Calculated properties

| Compound | Space group | Theory | Cohesive energy per atom with spin-orbit coupling (SOC) [eV/atom] | experiment |
|---|---|---|---|---|
| h-tungsten trioxide | P6/mmm | DFT (r2SCAN) | 6.28 | WO3 (P21/c): cohesive energy 2439.8 kJ/mol (enthalpy of atomisation at 298.15 K) |